Computed values

Formula; System; Theory; Remark; Result
methyl-functionalized amorphous SiO2 (model of SiOCH) with 2.8 Si-CH3/nm² and 1.4 OH/nm²; "reaction C4H12NSi* + NH3 → C4H14N2Si + H* at a full inhibitor layer of bis(dimethylamino)dimethylsilane (bound by SiMe2(NMe2)2 + H* → SiC4H12N* + C2H7N; 0.7 per nm²), 1.45 nm² cell"; optB88-vdW//r²SCAN+rVV10; "r2SCAN+rVV10 missed its lab check on layers' densities and losses; one patch of a glass that a learned potential made; the slab may have a lower form"; "activation barrier (from the adsorbed state) 1.46 eV; transition-state energy (relative to the separated reactants) 1.04 eV; reaction energy (from the separated reactants to the adsorbed products) 0.21 eV; reaction energy (from the separated reactants to the separated products) 1.31 eV; desorption energy of the gaseous product 1.10 eV"
chlorine-covered silicon (001)-2×1 surface with its in-plane lattice parameter changed by +3.0%; reaction H(g) + Cl* → HCl(g) (abstraction by a radical) at a surface Si atom, 2.51 nm² cell; rev-vdW-DF2//r²SCAN+rVV10; r2SCAN+rVV10 missed its lab check on barriers; "activation barrier (from the adsorbed state) 0.15 eV; transition-state energy (relative to the separated reactants) 0.07 eV; reverse barrier (from the adsorbed products) 0.80 eV; overall barrier (largest rise from any state to a later one, desorption included) 0.23 eV"